DFT results

At the PBEsol ΔSCF on r2SCAN geometries level, the (Na_i–S_O) defect complex in α-quartz silicon(IV) oxide (charge -1, atom: Na with 7 O at 2.29 to 2.96 Å, 1 S at 2.54 Å and 2 Si at 2.94 to 2.96 Å, part of the defect) (remark: such values missed their lab check, which had only other elements) shows a Na 1s core-level shift with respect to the sodium interstitial in the +1 charge state of -2.18 eV.
According to r2SCAN ΔSCF, the (Si_Zn–Na_Zn) defect complex in zinc monoxide (charge +1, atom: Na with 4 O at 2.16 to 2.26 Å, part of the defect) (remark: such values missed their lab check, which had only other elements) has a Na 1s binding energy minus that of sodium substituting for zinc in charge state -1 of 1.06 eV, an initial-state term of ΔEB(Na 1s) (reference: Na on the Zn site, defect charge -1) of 1.02 eV and a core-hole screening contribution to the Na 1s binding-energy shift with respect to substitutional Na_Zn with charge -1 of 0.04 eV.